Calculated properties

r2SCAN gives SrRhF6 in P-1, triclinic a ⟨V_Bader⟩(Sr) of 16.5 Å^3, a ⟨V_Bader⟩(Rh) of 10.3 Å^3 and a ⟨V_Bader⟩(F) of 12.5 Å^3.
r2SCAN + spin-orbit coupling predicts that Sr2MnN3 in P-1, triclinic has a mL(Mn) with the spin axis along [1 0.63 0.37] of -0.010 Bohr magnetons and a mL(Mn) with the spin axis along [−0.58 1 −0.39] of -0.011 Bohr magnetons.
r2SCAN+rVV10 predicts that a cubic SiC2N4(111)/trigonal GaPO4(0001) junction has a work of interfacial separation of 1.13 J/m2.
r2SCAN with HSE06 band edges gives the H_i defect in Sm2Ti2O5S2 in I4/mmm, tetragonal (growth conditions giving the lowest defect formation energy) (remark: further charges may be stable) a defect formation energy of the +1 charge state for EF at the valence band edge of -0.07 eV.